HSE06-D3(BJ)//r2SCAN+rVV10 predicts that the ligand transfer F* + Al(CH3)3 → CH3* + AlF(CH3)2, which hands CH3 to a top Zr atom (originally bonded to 6 F) on ZrF₄(1̄11) in the β phase (periodic surface cell, 1.80 nm² in area) (remark: not checked against measurements) has an energy of the deepest well located, relative to the separated reactants of -1.55 eV and an energy change from the most tightly bound state found to the separated products of 1.88 eV.
r2SCAN+rVV10 gives the ligand transfer F* + In(CH3)3 → CH3* + InF(CH3)2, which hands CH3 to a top Hf atom (originally bonded to 5 F and 3 O) on F-terminated m-HfO₂(1̄11) (18.3 F nm⁻²) (periodic surface cell, 1.31 nm² in area) (remark: not checked against measurements; the starting site has a lower form; the surface is metastable, as it has a lower form) an energy of the deepest well located, relative to the separated reactants of -1.52 eV and an energy change from the most tightly bound state found to the separated products of 2.54 eV.